DFT results

DFT (r2SCAN) predicts that an extra Li atom in amorphous ZrO2 (charge +1, mean over cells) (remark: a learned potential made the glass) has a Bader charge of Li at the migration saddle point of 0.86 e, a net spin moment at the transition state of migration of 0 Bohr magnetons, a NN distance of Li (migration transition state, TS) of 1.68 Å and a network deformation energy of the glass in the activated state of the diffusion hop of 1.41 eV.
DFT (r2SCAN) gives the Li_Ta defect in TaC (tantalum monocarbide) [Fm-3m] a Li Bader charge of 0.88 e, a magnetic moment on the Li atom of 0.0 Bohr magnetons, a trace of the relaxation volume tensor of -1.7 Å³ and a shortest Li-C interatomic distance of 2.26 Å.
DFT (r2SCAN) predicts that one excess Li atom in hydrogenated a-SiCN at 21 at.% H (charge state 0, ground-state site in each structural model, averaged over models) (remark: the glass is a bond-switching model; the guest binds to a flaw of the glass in some cells; charge or spin leaves the guest in some cells) has a q_Bader(Li) of 0.89 e and a net spin moment of 1 Bohr magnetons.
r²SCAN+rVV10 gives single Li atom on suspended single-layer 1H-MoTe₂ with one V_Te in the top face (adsorbed from above) a q_Bader(Li) of 0.90 e, an atomic moment of lithium by Hirshfeld analysis of 0.02 Bohr magnetons, a net spin moment of 1 Bohr magnetons and a nearest-neighbor Li–Mo distance of 2.95 Å.
DFT (r2SCAN) gives the Li_Ti defect in TiAl₃ (titanium trialuminide) [I4/mmm] a Li Bader charge of 0.84 e, a magnetic moment on the Li atom of 0.0 Bohr magnetons, a trace of the relaxation volume tensor of 1.6 Å³ and a shortest Li-Al interatomic distance of 2.69 Å.
r²SCAN+rVV10 predicts that single Li atom on freestanding 1H-phase WSe₂ monolayer with two Se vacancies on opposite faces at nearest sites (adatom at its binding site) has a q_Bader(Li) of 0.91 e, an atomic moment of lithium by Hirshfeld analysis of 0.01 Bohr magnetons, a net spin moment of 1 Bohr magnetons and a nearest-neighbor Li–W distance of 2.92 Å.
DFT (r2SCAN) predicts that an extra Li atom in amorphous Si2N2O (charge 0, mean over cells) (remark: a learned potential made the glass; an electronic state is unsure; the guest binds to a flaw of the glass in some cells; charge or spin leaves the guest in some cells) has a Bader charge on the lithium (Li) atom before migration of 0.92 e, a total magnetic moment in the initial state of migration of 1 Bohr magnetons, a d_min(Li–X), X = any atom, migration initial state of 1.89 Å and a strain energy of the glass in the initial state of migration of 2.40 eV.
r²SCAN (VASP) predicts that substitutional Li solute on the Al site at a coherent (111) twin boundary in Al (aluminum) [Fm-3m] has a Bader charge of Li at the site nearest the fault plane of 0.8 e, a d_min(Li–Al) at the site closest to the fault plane of 2.814 Å, a Li off-site displacement (site nearest the fault plane) of 0.00 Å, a Q_Bader(Li), far from the fault of 0.8 e, a d_min(Li–Al) far from the fault of 2.808 Å and a Li off-site displacement (far from the fault plane) of 0.00 Å.